Calculated properties

1. BaYbY2O5 in Cmcm, No. 63: PBE enthalpy of formation -3.2 eV atom⁻¹
2. Cu2TiO3 in P21/m, No. 11: HSE06 enthalpy of formation -1.8 eV atom⁻¹
3. SmPdTl in P-62m: PBEsol enthalpy of formation -0.7 eV atom⁻¹
4. CaMg4GeSb2 in R-3m, No. 166: r2SCAN enthalpy of formation -0.7 eV atom⁻¹
5. Fe2VF6 in P42/mnm, No. 136: r2SCAN enthalpy of formation -2.6 eV atom⁻¹
6. HgCd4 in P-3m1: r2SCAN enthalpy of formation 0.0 eV atom⁻¹
7. Tl2Hg3Se3S in P-1: HSE06+D3 enthalpy of formation -0.3 eV atom⁻¹
8. Li5CSe2 in I4/m, No. 87: r2SCAN enthalpy of formation -1.1 eV atom⁻¹